Calculated properties

Calculations on layered hexagonal (held flat) AlN with Y on 16.7% of the cation sites, with the dopants filling whole columns along c (stress-free, Al40Y8N48 cell) with r2SCAN+rVV10 (remark: not checked against measurements) yield an energy relative to the wurtzite phase of 303.5 meV per formula unit. Calculations on the reaction Rh(cod)(Cp)* → Rh(cyclo[CCH2CH2CHCHCH2CH2CH])(Cp)* + H* on Rh(211) precovered with 1.1 (Cp) per nm² (1.78 nm² cell, cod: 1,5-cyclooctadiene) with RPBE//rev-vdW-DF2 (remark: an adsorbate's ring lies on the surface, and has nearly left its metal; the reactant is unbound in this method, so this means little) yield an activation barrier from the adsorbed reactant of 0.98 eV. Calculations on a Zn atom (bonded to 4 O; 3.43 Å from the defect) at interstitial H (charge -1; as H on metal; nearest metals Zn at 1.6 Å, Zn at 1.7 Å, Ga at 2.8 Å, Ga at 3.3 Å and Zn at 3.4 Å) in amorphous oxide of Ga and Zn in the atomic ratio 1:1 with HSE06 on r2SCAN geometries (remark: such values missed their lab check; a learned potential made the glass; usually not the lowest form at this charge; includes a lasting rearrangement of the glass; the sign means little, as η is near 1) yield a quadrupole coupling C_Q of ⁶⁷Zn of -12.2 MHz. Calculations on a Ga atom (bonded to 4 O; 2.65 Å from the defect) at an O vacancy (charge +2; the missing O was bonded to 2 Ga and 2 Zn; nearest metals Zn at 2.1 Å, Ga at 2.5 Å, Ga at 2.6 Å, Ga at 2.6 Å and Zn at 2.7 Å) in amorphous oxide of Ga and Zn in the atomic ratio 1:2 with r2SCAN meta-GGA (remark: such values missed their lab check; a learned potential made the glass) yield a quadrupole coupling C_Q of ⁷¹Ga of 23.4 MHz and a field-gradient asymmetry η of 0.21. Calculations on a substrate-free layer, 1.24 nm thick, parallel to the (100) plane of CoSi2 [Fm-3m] (9-atomic-layer slab, Si termination on both surfaces, ordered O overlayer adsorbed on the upper one at a coverage of 7.1 atoms/nm²) with RPBE on rescaled r2SCAN geometries (remark: this method missed its lab check on elements' work functions) yield a work function (mean of the top and bottom faces) of 4.78 eV. With binary-encounter-Bethe (BEB) theory on G0W0 levels//ωB97X-D3(BJ), we obtain for gaseous WCl5(OH2) (name: aquapentachlorotungsten) (remark: not checked against measurements) a peak total electron-impact ionization cross section of 25.0 Å² and an electron energy at the peak of the ionization cross section of 70 eV. Calculations on hafnium incorporated on the antimony sublattice in stibnite Sb2S3 [Pnma] (Wyckoff 4c, CN = 5 (S), d_avg = 2.70 Å) with r2SCAN+rVV10 with HSE06 band edges (remark: a further charge may be stable; this method missed its lab check) yield a highest stable charge of 1 e and a lowest stable charge of -1 e. With r2SCAN+rVV10, we obtain for 2H-MoS2 (space group P63/mmc) with O replacing 2.08% of the S atoms (7.7×10²⁰ cm⁻³) (layered bulk crystal, periodically repeated neutral dopants, lattice parameters fixed at the undoped r2SCAN+rVV10 values) (remark: not checked against measurements) a mean linear lattice strain if the cell were freed of -0.165 %, a lattice strain along c if the cell were freed of 0.075 %, a lattice strain perpendicular to c if the cell were freed of -0.285 %, a linear lattice strain per dopant density of -2.15 Å³ and a computed change in the band gap from the dopants' lattice strain alone of 0.009 eV.